DFT results

According to r²SCAN+rVV10, C20H14F2N2 [P21/c, No. 14] has a distance to the next valence band of 0.00 eV. According to r²SCAN+rVV10, InSSeY [P-6m2, No. 187] has a distance to the next valence band of 1.25 eV. At the r²SCAN+rVV10 level, RbTaCl6 [R-3m] shows a distance to the next valence band of 0.44 eV. According to r2SCAN, CaO3Zr [Cmcm, No. 63] has a distance to the next valence band of 0.00 eV. At the r²SCAN+rVV10 level, C12H14N4O6Zn [P-1, No. 2] shows a distance to the next valence band of 0.24 eV. At the r²SCAN+rVV10 level, HfK2PbTe4 [P2/m, No. 10] shows a distance to the next valence band of 0.23 eV. At the r2SCAN level, Dion–Jacobson CsNdO7Ta2 [P4/mmm, No. 123] shows a distance to the next valence band of 0.00 eV. According to r2SCAN, Ca2O12RaY6 [P-6, No. 174] has a distance to the next valence band of 0.00 eV. According to r²SCAN+rVV10, Cl4FSb [I-4, No. 82] has a distance to the next valence band of 0.00 eV. According to r2SCAN, Ba2C6CaN6O6 [R-3, No. 148] has a distance to the next valence band of 0.00 eV. According to r²SCAN+rVV10, AuCsPRb [P21/m, No. 11] has a distance to the next valence band of 0.86 eV. At the r²SCAN+rVV10 level, C19H15F3N2 [P-1, No. 2] shows a distance to the next valence band of 0.03 eV.